Simulation summary

formula, space group, system, functional, heat of solution of F on C's site [eV], heat of solution of F on C's site at saturation [eV], change of volume by one atom of F on C's site [Å³]
TiMoC2, R-3m, dilute F solute, r2SCAN, -3.91, 0.38, 6.6
ZrAl4C4, P-3m1, dilute F solute, PBEsol, -4.20, 0.49, 3.1
Ta3C, R-3m, dilute F solute, r2SCAN, -1.28, 2.90, 2.9
Hf2TiC3, P-3m1, dilute F solute, r2SCAN, -4.71, 0.07, 3.5
TiV2C2, Immm, dilute F solute, PBEsol, -1.66, 2.75, 0.5
TiV2C, Cmcm, dilute F solute, r2SCAN, -1.66, 3.15, 4.5
HfAl4C4, P-3m1, dilute F solute, r2SCAN, -4.00, 1.03, 2.3
TaNb4C4, I4/m, dilute F solute, r2SCAN, -1.83, 2.20, 2.7